Computed values

According to SevenNet-0 (machine-learned potential), CaTiBr5 (C2/c) has a ΔHf of -1.62 eV per atom.
According to WC, Nb₄Mn₄Ni₄Tl₃Ga (P4̄3m) (remark: not the ground state; doubtful: it includes the strain energy of another functional's geometry) has a ΔHf of 0.19 eV per atom.
According to r2SCAN meta-GGA, the scandium bismuth sulfide Sc₂BiS (R3̄m) has a ΔHf of -1.42 eV per atom.
According to DFT-LDA, Ga₆N₄PAs (P3m1) (remark: doubtful: it includes the strain energy of another functional's geometry) has a ΔHf of -0.40 eV per atom.
At the r²SCAN-L level, intermetallic ZrTaAg₈ (Cmmm) (remark: doubtful: it includes the strain energy of another functional's geometry) shows a ΔHf of 0.12 eV per atom.
At the DFT (PBEsol) level, InLiO2 (P63/mmc) shows a ΔHf of -1.70 eV per atom.
According to rMS-RPBEl, the manganese cobalt germanide Mn₂Co₃Ge (P3̄m1) (remark: doubtful: it includes the strain energy of another functional's geometry) has a ΔHf of -0.32 eV per atom.
According to vdW-DF2, the lead tin mercury telluride Pb₃Sn₂HgTe₆ (C2/m) has a ΔHf of -0.30 eV per atom.